Simulation summary

Task: estimate the hybrid DFT (HSE06) result for an O vacancy near the interface of amorphous ZrO2 on amorphous Al2O3 (4.2 Å into the amorphous Al2O3 from interface 2, at a site bonded to 3 Al) (remark: one site in one model; one charge is only metastable; includes a wider rearrangement of the stack; a lower structure may be missing; this method missed its lab check; includes rebonding).
Answer: vertical defect level above the valence band edge of amorphous ZrO2, charge state +1 to +2 1.61 eV, relaxation energy after the vertical transition from charge +1 to +2 3.68 eV and total mass-weighted displacement, +2/+1 15.7 amu^½ Å